{"formula": "interface between Cu3Nb and amorphous SiO2", "xc": "r2SCAN", "remark": "a learned potential made the glass", "effective work function [eV]": 4.17, "work function of the parted electrode [eV]": 4.19, "unrelaxed work of separation [J/m²]": 0.701}
{"formula": "interface between CaTl and amorphous Al2O3", "xc": "r2SCAN", "remark": "a learned potential made the glass; this method failed a lab check: effective work function on HfO₂", "effective work function [eV]": 3.38}
{"formula": "interface between Co3Sc and amorphous ZrO2", "xc": "r2SCAN", "remark": "a learned potential made the glass; this method failed a lab check: effective work function on HfO₂", "effective work function [eV]": 3.79}
{"formula": "Nb3Mn on amorphous SiO2", "xc": "r2SCAN", "remark": "a learned potential made the glass", "effective work function [eV]": 3.87, "work function of the parted electrode [eV]": 3.74, "unrelaxed work of separation [J/m²]": 2.27}